First-principles data

According to r2SCAN meta-GGA, Bi6Ag13Mn2O18 (R3m, #160) (dopants close together) has a DOS within ~0.4 eV of EF of 0.157 states/eV per atom, a spin polarization near EF of 22.94 %, a cell spin magnetic moment of 5.127 μ_B and a maximum atom-resolved spin moment of 2.400 μ_B. According to AM05, SnFeLaSrO6 (Pc, #7) (remark: not the ground state) has a maximum atom-resolved spin moment of 3.908 μ_B. At the DFT (PBEsol) level, HgPdLa (P-62m, #189) shows a calculated electronic band gap of 0.00 eV. According to DFT (PBEsol), a slab model of the (100) surface of NiCoIr2 (t ≈ 7 Å, outermost Co atoms replaced with Fe) (remark: doubtful: the run may have ended in a false, metastable or unconverged electronic or spin state) has a net spin moment of 0.55 μB/atom. At the revTPSS level, substitutional arsenic on the selenium site (site 1 of 5) in a sheet of ordered GaTe0.375Se0.625 (x_As = 20%) (remark: doubtful) shows a WF of 5.29 eV. According to r2SCAN meta-GGA, a neutral vacancy on the titanium sublattice (site 1 of 2) in ordered Zr0.25Ti0.75O2 (P-4m2, #115) (48-atom supercell, referenced to the pure elements) has an E_f of 16.80 eV. According to DFT (PBEsol), a neutral vanadium-on-iron antisite defect in GaFeV2 (Ama2, #40) (32-atom supercell, referenced to the pure elements) has an E_f of 0.24 eV. According to r2SCAN+rVV10, the (110) surface of Zr4VCN4 (I4mm) (9.0 Å film) has a WF of 2.53 eV. According to DFT-LDA, tetragonal scheelite bismuth vanadium tetraoxide (I41/a, #88) has a calculated electronic band gap of 1.89 eV. At the HSE06 hybrid DFT level, a slab model of the (100) surface of CaK2Br4 (slab thickness of about 12 Å, indexed in the ordered cell, Br atoms nearest the surface replaced with Cl) shows an ionisation energy of 6.68 eV. According to HSE06 hybrid DFT, a neutral iodine-on-chlorine antisite defect in PdCs2I2Cl4 (I4/mmm, #139) (simulation box of 36 atoms) has a calculated largest energy gap near the Fermi level of 1.358 eV and a calculated gap between the highest occupied and lowest unoccupied levels of 1.358 eV. According to rMGGAC, the (0001) facet of Bi3Au2 (P63/mmc, #194) (13.3 Å thin film) has a WF of 4.20 eV.